Formula	Case	Theory	Remark	Result
amorphous HfO2 with 6.7 OH per nm²	(cyclopentadienyl)tris(dimethylamido)zirconium adsorbed on a full inhibitor layer of butanethiol (bound by BuSH + OH* → C4H9S* + H2O; 3.3 per nm²), 1.19 nm² cell	transition-state theory on HSE06-D3(BJ)//r2SCAN+rVV10	not checked against measurements; one patch of a glass that a learned potential made; with estimated vibrations	Arrhenius activation energy for molecular desorption (250 °C) 0.71 eV; log10[k_des,mol (s⁻¹)] at 150 °C 10.5; log10[k_des,mol (s⁻¹)] at 250 °C 12.1
Cu(110) (clean surface)	reaction MoCl5 → MoCl4* + Cl*, 1.08 nm² of surface per supercell	r2SCAN+rVV10	this method missed its lab check on barriers; the saddle may be that of another motion	reaction barrier from the adsorbed state 0.29 eV; transition-state energy referenced to the reactants at infinite separation -4.92 eV